Calculated properties

r2SCAN+rVV10 predicts that Cs2 La1 Pu1 Se4 (space group #10) has an average volume per atom of 34.8 A^3/atom.

r2SCAN+rVV10 predicts that As1 Bi1 Te2 Y4 (space group #10) has a total DOS at the Fermi energy calculated with SOC of 0.41 per eV per atom.

r2SCAN+rVV10 gives Sc4Bi2AsTe (space group P2/m) an orbital-resolved DOS at E<sub>F</sub> for Sc 3d (eV⁻¹ per Sc atom) of 0.54, an orbital-resolved DOS at E<sub>F</sub> for Bi 6s (eV⁻¹ per Bi atom) of 0.002, an orbital-resolved DOS at E<sub>F</sub> for Bi 6p (eV⁻¹ per Bi atom) of 0.092, an orbital-resolved DOS at E<sub>F</sub> for As 4s (eV⁻¹ per As atom) of 0.003, an orbital-resolved DOS at E<sub>F</sub> for As 4p (eV⁻¹ per As atom) of 0.050 and an orbital-resolved DOS at E<sub>F</sub> for Te 5s (eV⁻¹ per Te atom) of 0.004.

DFT (r2SCAN) gives LaPd4CuGa2 (space group R-3m) a Cu quadrupolar coupling constant C<sub>Q</sub> (absolute value) of 1.74 MHz, a frequency of the uppermost Cu NQR line of 0.869 MHz, a principal component of the electric field gradient at the gallium site of 4.95 ×10²¹ V/m², an EFG asymmetry parameter η at the Ga site of 0.00, a Ga quadrupolar coupling constant C<sub>Q</sub> (absolute value) of 20.5 MHz and a frequency of the uppermost Ga NQR line of 10.2 MHz.

DFT (r2SCAN) gives SrInTaO5 (space group C2/c) a formation energy per atom of -2.76 eV atom⁻¹.

DFT (r2SCAN) predicts that Y3Co2 (space group Pnnm) has a d ln μ/d ln V of the magnetic moment μ of 1.18 and a modulus of hydrostatic compression of 55.3 GPa.

DFT (r2SCAN) predicts that Ir1 Mg4 Pt3 (space group #123) has an average volume per atom of 15.1 A^3/atom.

DFT (r2SCAN) predicts that Ag1 Ca1 Sn2 (space group #63) has an imaginary dielectric function ε<sub>2</sub> (interband only) at 0.5 eV of 43, an imaginary dielectric function ε<sub>2</sub> (interband only) at 0.75 eV of 33, an imaginary dielectric function ε<sub>2</sub> (interband only) at 1 eV of 32, an imaginary dielectric function ε<sub>2</sub> (interband only) at 1.25 eV of 23, an imaginary dielectric function ε<sub>2</sub> (interband only) at 1.5 eV of 18 and an imaginary dielectric function ε<sub>2</sub> (interband only) at 2 eV of 18.

DFT (r2SCAN) gives Sc4PdAgZn2 (space group R-3m) a calculated electronic band gap of 0.00 eV.

r2SCAN+rVV10 predicts that Tl3Pb2TaS6 (space group C2/m) has a valence-band separation E<sub>v1</sub> − E<sub>v2</sub> of 0.40 eV.

DFT (r2SCAN) predicts that Cu5 La2 Pd5 (space group #47) has a reflectance (λ = 450 nm) of 57 %, a reflectance (λ = 550 nm) of 61 %, a reflectance (λ = 633 nm) of 60 % and a reflectance (λ = 650 nm) of 60 %.

r2SCAN+rVV10 gives Na2Pb3Cl8 (space group C2/m) a CBM effective mass of 0.67 m_0.

DFT (r2SCAN) gives Ni5GaP (space group P4/mmm) an elastic constant C<sub>11</sub> of 313 GPa, an elastic constant C<sub>12</sub> of 161 GPa, an elastic constant C<sub>13</sub> of 150 GPa, an elastic constant C<sub>33</sub> of 319 GPa, an elastic constant C<sub>44</sub> of 111 GPa and an elastic constant C<sub>66</sub> of 121 GPa.

r2SCAN+rVV10 shifted to the HSE06 gap gives C<sub>20</sub>H<sub>19</sub>F (space group #2) a refractive index (589 nm, 43° from c) of 1.62, a refractive index at 589 nm in a direction 28° from the b axis of 1.94 and a refractive index at 589 nm in a direction 19° from the a axis of 2.00.

r2SCAN+rVV10 predicts that C<sub>7</sub>H<sub>12</sub>O<sub>10</sub>PbS (space group #2) has a C 2p PDOS per atom integrated over occupied states of 2.7, a DOS-weighted average of E − E<sub>VBM</sub> over occupied C 2p states of -4.94 eV, an O 2p PDOS per atom integrated over occupied states of 4.9, a DOS-weighted average of E − E<sub>VBM</sub> over occupied O 2p states of -4.02 eV, a S 3p PDOS per atom integrated over occupied states of 1.5 and a DOS-weighted average of E − E<sub>VBM</sub> over occupied S 3p states of -7.23 eV.

DFT (r2SCAN) predicts that Ba2LaMg9 (space group R-3m) has an imaginary dielectric function ε<sub>2</sub> (interband only) at 3 eV of 9.8 and an imaginary dielectric function ε<sub>2</sub> (interband only) at 5 eV of 2.0.